matlockite (PbFCl) (P4/nmm, No. 129), (001)-plane biaxial strain: +1.5% by LDA -> electron band mass 0.44 mₑ
WMo3S6Se2 (P-6m2, No. 187), +2.25% [11-20] uniaxial strain, lateral dimensions fixed by GFN1-xTB (tight binding) -> electron band mass 0.79 mₑ
ScInSi2O7 (C2, No. 5), (010)-plane biaxial strain: -1% by r2SCAN+rVV10 -> electron band mass 0.53 mₑ
Ca3ZnO4 (R-3m, No. 166) by LDA (VWN) -> electron band mass 0.45 mₑ